Computed values

When an O atom (bonded to 1 In, 1 Ga and 2 Zn at 1.90 to 2.11 Å) in amorphous oxide with a metal composition of In:Ga:Zn = 2:3:1 (non-defective cell, melt-quench realization 4) is calculated with r2SCAN with semicore states (remark: such values missed their lab check; a learned potential made the glass), the NQCC C_Q for ¹⁷O is -1.97 MHz. When an O atom (bonded to 1 In and 2 Ga; 2.83 Å from the defect) at an O vacancy (charge +2; the missing O was bonded to 2 In and 2 Ga; nearest metals In at 2.0 Å, Ga at 2.3 Å, Ga at 2.4 Å, In at 2.5 Å and In at 3.5 Å) in amorphous In-Ga oxide (In:Ga = 1:2) is calculated with DFT-r2SCAN (remark: such values missed their lab check; a learned potential made the glass), the NQCC C_Q for ¹⁷O is 5.26 MHz and the electric field gradient asymmetry parameter is 0.10. When an O atom (bonded to 3 Ga; to 4 Ga without the defect; 3.84 Å from the defect) at interstitial H (charge +1; as a hydroxyl; nearest metals Ga at 2.4 Å, Ga at 2.4 Å, Ga at 2.4 Å, Ga at 2.5 Å and Ga at 2.9 Å) in amorphous gallium zinc oxide with an atomic Ga:Zn ratio of 5:1 is calculated with DFT-r2SCAN (remark: such values missed their lab check; a learned potential made the glass), the NQCC C_Q for ¹⁷O is 4.09 MHz and the electric field gradient asymmetry parameter is 0.57.